{"compound": "Ag2Te2Se", "space_group": "C2/m", "method": "GGA-PBEsol", "shortest distance from Se to its first shell of neighbours [Å]": 2.775, "longest distance from Se to its first shell of neighbours [Å]": 2.783}
{"compound": "monoclinic Hf3Se4Te2", "space_group": "C2/m", "method": "r2SCAN+D3(BJ)", "shortest distance from Se to its first shell of neighbours [Å]": 2.664, "longest distance from Se to its first shell of neighbours [Å]": 2.676}